At the RPBE + harmonic transition-state theory on rescaled r2SCAN geometries and vibrations level, F_i migration in IrSi (iridium monosilicide) (space group Pnma) (parallel to [010], the direction of highest diffusivity, at equilibrium F replaces one Si and pushes it off its site) (remark: not checked against measurements; the barrier along one axis is at rougher settings; one hop wasn't confirmed by a DFT saddle, so a barrier may be higher; most of the impurity would be trapped at vacancies, so a measured diffusivity would be lower) shows a log₁₀[D(100 °C)/(m² s⁻¹)] of -13.9, a log₁₀[D(400 °C)/(m² s⁻¹)] of -11.0, a log₁₀[D(800 °C)/(m² s⁻¹)] of -9.6, a diffusion activation energy Q (from the slope of the Arrhenius plot at 400 °C) of 0.49 eV and a log10 of the diffusion pre-exponential factor D0 (m²/s) at 400 °C of -7.3.